Crystal	Space group	Method	Result
CsRb2CrH6	Fm-3m, No. 225	r²SCAN+SOC	magnetic anisotropy constant 0.00 MJ/m³; magnetic anisotropy energy 0.00 meV per magnetic atom
Hg3TeS2	Cc, No. 9	r²SCAN+rVV10	electrons per atom (filled shells, Hg 5d) 10; band centre from the Fermi level (filled shells, Hg 5d) -6.78 eV; electrons per atom (filled shells, Te 5s) 1.9; band centre from the Fermi level (filled shells, Te 5s) -11.14 eV; electrons per atom (filled shells, Te 5p) 4.8; band centre from the Fermi level (filled shells, Te 5p) -2.23 eV
sodium hexachlorotitanate(III) (Na3TiCl6)	P21/c, No. 14	r²SCAN+U	other spins edge below the valence band top 1.73 eV; other spins edge above the conduction band bottom 0.66 eV
Na2MnCl6	R-3, No. 148	r²SCAN+U+rVV10 shifted to the HSE06 gap	refractive index at 589 nm (across c) 2.41; refractive index at 589 nm (along c) 2.50
C11H9ClN4O4	P-1, No. 2	r²SCAN+rVV10	electron mass (at 19° from a) 15 m_e; electron mass (at 14° from [1−10]) 32 m_e; electron mass (at 4° from the normal to the ab plane) 39 m_e
GaSe2	P-1, No. 2	r²SCAN+rVV10	gap slope with pressure 111 meV/GPa; computed gap slope with log volume -1.66 eV; computed least direct gap slope with log volume -1.52 eV; hydrostatic bulk modulus 15.1 GPa
ThPa4O10	R-3m	r²SCAN	nearest neighbours (Pa–O) 2.33 Å; nearest neighbours (Th–O) 2.39 Å
Sr3MnSb2O9	P-3m1, No. 164	r²SCAN+U	electrons per atom (filled shells, Mn 3d) 5.2; band centre from the Fermi level (filled shells, Mn 3d) -2.65 eV; electrons per atom (filled shells, Sb 5s) 0.6; band centre from the Fermi level (filled shells, Sb 5s) -9.98 eV; electrons per atom (filled shells, Sb 5p) 1.1; band centre from the Fermi level (filled shells, Sb 5p) -6.71 eV
Ti4MnCo	P4/mmm	r²SCAN	log moment slope with log volume 1.39; hydrostatic bulk modulus 110 GPa
Ag2ZnIn	P4mm, No. 99	r²SCAN	volume 18.1 Å³ per atom
Pt3Ga2Ge	P21/m, No. 11	r²SCAN	volume 16.1 Å³ per atom
NiPt5	C2/m	r²SCAN	field gradient Vzz (Ni) 2.52 ×10²¹ V/m²; field gradient's asymmetry (Ni) 0.10; quadrupole coupling size (Ni) 9.87 MHz; highest NQR line (Ni) 4.94 MHz
Y2Zn2Ga	Cmmm, No. 65	r²SCAN	reflectance (450 nm) 48 %; reflectance (550 nm) 44 %; reflectance (633 nm) 46 %; reflectance (650 nm) 48 %
Co2VO3(PO4)	Cm, No. 8	r²SCAN+U shifted to the HSE06 gap	onset of direct absorption at 1 per μm 3.24 eV; computed onset above band gap 0.14 eV; onset of direct absorption at 10 per μm 3.42 eV; direct absorption at 589 nm 0.00 per μm; efficiency of an ideal solar cell 0.5 μm thick by direct absorption 2.4 %
Zr6SnN	R-3, No. 148	r²SCAN	states at the Fermi level per eV per atom of its element (Zr 4d) 0.60; states at the Fermi level per eV per atom of its element (Sn 5s) 0.004; states at the Fermi level per eV per atom of its element (Sn 5p) 0.069; states at the Fermi level per eV per atom of its element (N 2p) 0.057
Ba2YCr2F11	P32	HSE	sizes of the largest moments within atomic spheres (Cr) 3.09 μB